{"compound": "gas-phase dissociative electron attachment e⁻ + W(CO)5(SMe2) → W(CO)4(SMe2)⁻ + CO", "method": "ωB97M-V//ωB97X-D3(BJ)", "remark": "not checked against measurements", "thermochemical threshold energy at 0 K [eV]": 0.39}
{"compound": "BH2OC(CF3)(CHC(CF3)(O)) adsorbed on Ir(111)", "method": "optB88-vdW//rev-vdW-DF2", "remark": "the same calculation in rev-vdW-DF2 missed its lab check; a bond is so stretched that an adsorbate may be little more than its pieces; a lower, chelated state may have been missed; some starts fell apart, so it may be short-lived", "adsorption energy (negative if bound) [eV]": -2.15}